HSE06 (partly with r2SCAN force constants) + T-matrix and Boltzmann transport predicts that Zn on Zr's site in monoclinic ZrO2 (P21/c) (charge -2, no free-carrier scattering, 1e20 defects/cm³) (remark: the same calculation in r2SCAN missed its lab check on dopants that give free carriers; the defect's scattering is probably a little low; the host's anharmonic force constants fit less well than usual) has an average inverse phonon lifetime due to defects at 1.5 THz of 5.6 ns⁻¹, an average inverse phonon lifetime due to defects at 2 THz of 23 ns⁻¹, an average inverse phonon lifetime due to defects at 3 THz of 150 ns⁻¹, an average inverse phonon lifetime due to defects at 4 THz of 130 ns⁻¹, an average inverse phonon lifetime due to defects at 6 THz of 120 ns⁻¹ and an average inverse phonon lifetime due to defects at 8 THz of 130 ns⁻¹. ωB97M-V//ωB97X-D3(BJ) predicts that the gas-phase dissociation B(OMe)3 → B(OMe)2 + OCH3 (remark: not checked against measurements) has a bond dissociation energy (BDE) at 0 K of 5.79 eV. RPBE//rev-vdW-DF2 gives cyclo[CH2CH2CH2CH2CH2]* ⟶ cyclo[CH2CH2CH2CH2CH]* + H* on Al3Ti(110) with Al termination an energy of the activated complex relative to the reactant in the gas phase of 1.91 eV. optB86b-vdW on r2SCAN geometries gives Na migration by the vacancy mechanism in WC (P-6m2) (on W's site, paired with a vacancy of W) (remark: the same calculation in r2SCAN missed its lab check; may not be converged with the cell's size) an activation energy for diffusion with a frozen-in vacancy concentration of 2.65 eV. PBE0-D3(BJ) on r2SCAN+rVV10 geometries predicts that the reaction Si-O + H2O → Si-OH + H-O of one molecule with one Si-O bond in SiOₓ glass (x = 1.5, simulated as Si44O66) (arithmetic mean across 3 typical bonds) (remark: the same calculation in r2SCAN+rVV10 missed its lab check on reaction energies; the glass is a bond-switching model; at some sites the attacked bond doesn't fully break) has an E(product) − E(empty glass) − E(free molecule) of 0.56 eV. HSE06 hybrid DFT gives wurtzite Ga0.75Sc0.25N with La on 2.08% of the cation sites (stress-free, one quasi-random Ga35Sc12LaN48 cell, single domain) (remark: not checked against measurements) a stiffness coefficient C11 of 295 GPa, a stiffness coefficient C12 of 136 GPa, a stiffness coefficient C13 of 116 GPa, a stiffness coefficient C33 of 264 GPa and a stiffness coefficient C44 of 80 GPa. r2SCAN + harmonic transition-state theory predicts that an N dangling bond with three Ga back bonds close to the interface of Al2O3 on (0001) GaN (1.1 Å into the GaN from interface 2, the N face, (000-1), of GaN against Al2O3, total charge +1, reaction: among the atoms of N-H + H on an anion, a step that breaks N-H and O-H and forms N-H, Al-O and O-H) (remark: one path at one site in one model; a more direct path may be much lower; the reactants have a lower arrangement; only H's modes are counted; no tunnelling; not checked against measurements) has a deuterium kinetic isotope effect (kH/kD) on the forward rate constant at 125 °C of 4.4 and a deuterium kinetic isotope effect (kH/kD) on the forward rate constant at 400 °C of 2.6. HSE06 on r2SCAN geometries gives an O atom (bonded to 4 In; to 3 In without the defect; 2.40 Å from the defect) at an O vacancy holding one H (charge -1; as H on metal; the missing O was bonded to 4 In; nearest metals In at 1.8 Å, In at 2.0 Å, In at 2.6 Å, In at 2.8 Å and In at 3.4 Å) in amorphous phase of In-Ga-Zn-O with 4:1:1 cation stoichiometry (remark: such values missed their lab check; a learned potential made the glass; it may ionize in a larger cell; metals trap two of the electrons, and in HSE06 such forms are almost never as stable as charge +1) an electric quadrupole coupling constant C_Q of the O-17 nucleus of 2.57 MHz. a mean-field microkinetic model on rev-vdW-DF2 (worse than guessing on published processes) predicts that thermal-mode ALD of MoSi2, step 1 Mo(PF3)6, step 2 SiH4, step 3 H2, on the Si-terminated tetragonal MoSi2(112) growth surface (doses: 10 Pa for 2 s then 100 Pa for 10 s then 100 Pa for 10 s, with 5 s purges) (remark: this model missed its lab check; saturation is unsure, as dense layers rebuild the surface; no growth of MoSi2; that may be false, as this functional puts deposition too far uphill) has a net Mo atom uptake per ALD cycle at 100 °C of 0.00 atoms/nm², a net Si atom uptake per ALD cycle at 100 °C of 0.00 atoms/nm², a net Mo atom uptake per ALD cycle at 200 °C of 0.00 atoms/nm², a net Si atom uptake per ALD cycle at 200 °C of 0.00 atoms/nm², a net Mo atom uptake per ALD cycle at 300 °C of 0.00 atoms/nm² and a net Si atom uptake per ALD cycle at 300 °C of 0.00 atoms/nm². ωB97X-D3(BJ) gives gaseous Ta(NtBu)(NH2)⁻ (doublet, anion of: amido(tert-butylimido)tantalum) a zero-point energy of 4.053 eV. RPBE//rev-vdW-DF2 gives MoOCl4* + H* -> MoOCl3* + HCl* on Mo (110) (remark: this method puts whole depositions too far uphill) a ΔEr (each adsorbed species calculated separately) of 1.38 eV. r2SCAN+rVV10 predicts that the etch step (*NH)2(*O)SiF + HF(g) + H2O(g) → (*NH)2SiF2 + *OH + H2O(g) (HF breaking the Si-O back bond, with H2O as the proton's relay) on amorphous Si2N2O terminated with 1.7 NH2, 3.4 OH and 3.4 NH groups per nm² (at the Si initially coordinated to one F (1.59 Å), one O (1.64 Å) and two N (1.69, 1.71 Å), cleavage of its 1.64 Å bond, 1.18 nm² surface cell) (remark: one patch of a glass that a learned potential made; one site of one small amorphous model; the surface is metastable, as it has a lower form) has a Hirshfeld charge at the saddle point on the F atom taking part in the reaction of -0.12 e. transition-state theory with Eckart tunneling on ωB97M-V//ωB97X-D3(BJ) gives the gas-phase insertion GeH4 + SiCl2 → GeH3SiHCl2 (remark: this method missed its lab check on rates; may be far slower at low pressure) a log₁₀[k∞(100 °C)/(cm³ molec⁻¹ s⁻¹)] of -26.2, a log₁₀[k∞(200 °C)/(cm³ molec⁻¹ s⁻¹)] of -23.4, a log₁₀[k∞(300 °C)/(cm³ molec⁻¹ s⁻¹)] of -21.5 and a log₁₀[k∞(400 °C)/(cm³ molec⁻¹ s⁻¹)] of -20.2. one-shot HSE06 on r2SCAN+rVV10 orbitals and geometries gives free-standing TiO2 in the rutile structure (P42/mnm, (101) slab, thickness = 6 cation layers) (5 adsorbed H2O per face in a 2×1 cell (50 Å²)) (remark: not checked against measurements; these methods wrongly put other TiO2 phases below rutile) a relative energy (bulk P42/mnm rutile plus free H2O at 0 K taken as zero) of -96.5 meV per cation. scalar-relativistic ωB97M-V gives an isolated neutral K–Sn atom pair (lowest state found, E(AB) − E(A) − E(B)) (remark: not checked against measurements) a pair potential V(r) at r = 2 Å of 4.367 eV, a pair potential V(r) at r = 2.2 Å of 2.097 eV, a pair potential V(r) at r = 2.4 Å of 0.478 eV, a pair potential V(r) at r = 2.6 Å of -0.491 eV and a pair potential V(r) at r = 2.8 Å of -1.013 eV. r2SCAN+rVV10 gives an unsupported ZnO(110) film (NaCl structure, Fm-3m, 3 cation layers) (clean surface) (remark: not checked against measurements; it may have no barrier to the lower form; only metastable) an average surface M–O_4c bond length of 2.11 Å and a mean net Bader charge of surface O coordinated to 4 metal atoms of -1.22 e. DD-r2SCAN gives interstitial O in indium gallium zinc oxide (InGaZnO4) (No. 10) (cation-ordered structure, total magnetic moment 1 μB for q = -1 and 0 μB for q = -2) (remark: one charge is never the lowest (negative U); such values missed their lab check) a vertical optical ionization energy, electron to the conduction band, initial charge state -2 of 2.59 eV and a vertical emission energy for radiative capture of a hole by the defect in charge state -2 of 1.50 eV. HSE06 hybrid DFT predicts that polar Pca2₁ ZrO2 with cation-site Ga and anion-site F fractions of 6.25% and 3.12% respectively (zero stress, single Zr30Ga2O62F2 SQS, single domain, axis 1 ∥ long axis, axis 3 ∥ P (fluorite reference)) (remark: not checked against measurements) has a piezoelectric coefficient e33 of -1.45 C m⁻², a piezoelectric coefficient e31 of -2.38 C m⁻², a piezoelectric coefficient e32 of -1.79 C m⁻², a piezoelectric coefficient e15 of -0.49 C m⁻² and a piezoelectric coefficient e24 of 0.72 C m⁻². r2SCAN+rVV10 predicts that an isolated slab with 12 metal-atom layers built from bulk P21/c HfO2 in the (101) orientation (clean surface) (remark: not checked against measurements; the k-mesh can miss a band edge) has an energy from the valence band maximum to the vacuum level (average of both surfaces) of 6.30 eV, an electron affinity averaged over both surfaces of 1.75 eV and a calculated band gap (counting any surface states) of 4.55 eV. LAK + Landauer transport predicts that C at the Σ9 (221)[1-10] symmetric tilt grain boundary in fcc Cu (interstitial solute, 2.61×10¹⁴ atoms/cm²) (remark: the same calculation in r2SCAN missed its lab check on pure metals' clean boundaries) has an increase in resistance-area product over the clean boundary of 0.172 fΩ m², a RA product of 0.425 fΩ m², an average electron reflection coefficient of 32.6 % and a Landauer G/A of 0.7670 ×10¹⁵ S/m². r2SCAN meta-GGA predicts that wurtzite-structure AlN containing 16.7 at.% calcium and 16.7 at.% silicon relative to total cations ((0001) film, εxx = εyy = -3%, single SQS cell (Al32Ca8Si8N48)) (remark: not checked against measurements) has a longitudinal acoustic velocity along c (open circuit) of 9.94 km/s. LAK with a full core hole on r2SCAN geometries gives an O atom (neighbours In at 2.11 Å (which has 5 O), In at 2.30 Å (6 O), In at 2.31 Å (6 O), Zn at 2.45 Å (5 O)) in amorphous In-Zn-O with In:Zn = 1:1 (undefected host, quenched structure no. 2, broadening width 1 eV, energies corrected to reproduce the experimental peak in ZnO) (remark: such values missed their lab check; a learned potential made the glass) an onset energy of the oxygen K-edge NEXAFS spectrum at the 0.25 Mb level of 530.72 eV, an E_centroid (O K-edge XAS, 528–548 eV) of 537.58 eV, an O K-edge XAS peak position (1st of 2 peaks) of 533.3 eV and a hν at the 2nd of 2 O K-edge absorption maxima of 537.3 eV. ωB97M-V//ωB97X-D3(BJ) gives the gas-phase dissociative electron attachment e⁻ + InMeBr → InMe⁻ + Br (remark: not checked against measurements) an Eth (thermochemical, 0 K) of 2.09 eV. r2SCAN + Landauer transport gives an hcp Zr bicrystal boundary of symmetric tilt type, GB plane (20-25), tilt axis [1-210] (remark: this method missed its lab check; may depend on the cell's size) a RA product of 1.76 fΩ m², an average electron reflection coefficient of 49.8 % and a Landauer G/A of 0.2825 ×10¹⁵ S/m². HSE06 on r2SCAN geometries gives an O atom (bonded to 4 Zn at 1.94 to 2.03 Å) in amorphous phase of In-Ga-Zn-O with 5:1:3 cation stoichiometry (defect-free quenched configuration #3) (remark: such values missed their lab check; a learned potential made the glass) an electric quadrupole coupling constant C_Q of the O-17 nucleus of 3.30 MHz. a mean-field microkinetic model on optB88-vdW//rev-vdW-DF2 (worse than guessing on published processes) gives thermal ALD of Al3Sc on Al/Sc-terminated Al3Sc(111) using ScBr3 and then AlH(CH3)2 (doses: 10 Pa for 2 s then 100 Pa for 10 s, with 5 s purges) (remark: this model missed its lab check; saturation is unsure, as dense layers rebuild the surface; the cycles deposit an excess of the co-reactant's metal, with solid C favoured; the co-reactant alone keeps depositing its own metal) a net Al atom uptake per ALD cycle at 200 °C of 800 atoms/nm², a net Sc atom uptake per ALD cycle at 200 °C of 0.059 atoms/nm², a net Al atom uptake per ALD cycle at 300 °C of 38000 atoms/nm², a net Sc atom uptake per ALD cycle at 300 °C of 0.0070 atoms/nm², a net Al atom uptake per ALD cycle at 400 °C of 300 atoms/nm² and a net Sc atom uptake per ALD cycle at 400 °C of 0.00 atoms/nm². r2SCAN ΔSCF on HSE06 geometries gives an In atom (bonded to 4 O at 2.09 to 2.15 Å and 1 F at 2.10 Å; bonded to the added F; 0.8 Å into the amorphous InGaZnO4 from the interface) at an O vacancy with added 2 F (charge 0; 1.3 Å into the amorphous InGaZnO4 from the interface) in a stack of bilayer of a-SiO2 on top of a-InGaZnO4 (remark: atoms' shifts narrowly missed their lab check; one small model of the interface) an In 3d chemical shift from the average binding energy in the bulk-like region of the amorphous InGaZnO4 in the absence of the defect of 1.29 eV. r2SCAN+rVV10 predicts that V-doped polar orthorhombic (Pca2_1) ZrO2 with V on 12.5% of the cation sites and compensating vacancies on 3.12% of the cation sites (0 GPa, Zr27V4O64 quasirandom supercell, single configuration) has a mean V charge state from Bader partitioning, positive for electron loss of 2.34 e, a mean Zr charge state from Bader partitioning, positive for electron loss of 2.69 e and a mean O charge state from Bader partitioning, positive for electron loss of -1.28 e. r2SCAN+rVV10 predicts that the reaction SiHCl3(g) → SiHCl2* + Cl* (dissociative adsorption; SiHCl2 goes to the C atom and Cl to the Si atom) at two bonded surface atoms (bare Si and bare C) on otherwise H-covered 4H-SiC(11-20) (1.07 nm² cell) has a ZPE contribution to the surface reaction barrier Ea, referenced to the adsorbed reactant of 0.00 eV, a zero-point vibrational contribution to the energy of the activated complex, relative to the separated reactants of 0.02 eV, a ZPE correction to the adsorption energy of the unreacted adsorbed state of 0.02 eV and a change in the product's energy relative to the separated reactants on including ZPE of 0.08 eV. B2GP-PLYP-D3(BJ)//ωB97X-D3(BJ) gives the gas-phase dissociative ionization e⁻ + butyrolactone → C4H5O2 (SMILES O=C1[CH]CCO1) + H⁺ + 2 e⁻ (parent molecule: γ-butyrolactone) (remark: this method's mean absolute error is over its lab check's limit) an Eth (thermochemical, 0 K) of 17.53 eV. transition-state theory on r2SCAN+rVV10 predicts that tetrakis(dimethylamido)zirconium adsorbed on a full inhibitor layer of aniline (bound by aniline → C6H6N* + ½ H2; 4.5 per nm²), less one molecule per cell, on bare TiN(100) (1.78 nm² cell) (remark: not checked against measurements; with estimated vibrations) has an Arrhenius activation energy of molecular desorption at 250 °C of 0.66 eV, a log10 of the pre-exponential factor for molecular desorption in s⁻¹ at 250 °C of 19.0, a log10 of the first-order rate constant for molecular desorption in s⁻¹ at 150 °C of 11.1 and a log10 of the first-order rate constant for molecular desorption in s⁻¹ at 250 °C of 12.7. r2SCAN+rVV10 predicts that the reaction NH2(surface) + HF(g) → F(surface) + NH3(g) on β-Si3N4(0001) with 6.0 NH2 and 6.0 NH per nm², after replacing 6.0 NH2 per nm² by F (1.50 nm² cell) (remark: not checked against measurements) has an average reaction energy from zero to this coverage of -1.01 eV and a mean energy change of the reaction on going from 4.0 nm⁻² to this coverage of -0.93 eV.